Computed values

DFT-LDA gives a 2D sheet of ordered Sn0.25Si0.75SSe (remark: doubtful: the cell and its end members may not have kept one structure) an alloy formation energy referenced to the corresponding SiSSe and SnSSe sheets of 39.71 meV per atom.